With transition-state theory on ωB97M(2)//PBE0-D3(BJ), we obtain for the gas-phase reaction Y(NMe2)3 → YH(NMe2)2 + MeN=CH2 (remark: not checked against measurements; the saddle lies below the separated products) a base-10 logarithm of the high-pressure limiting rate constant (in s⁻¹) at 200 °C of -1.8, a base-10 logarithm of the high-pressure limiting rate constant (in s⁻¹) at 300 °C of 1.8 and a base-10 logarithm of the high-pressure limiting rate constant (in s⁻¹) at 400 °C of 4.4.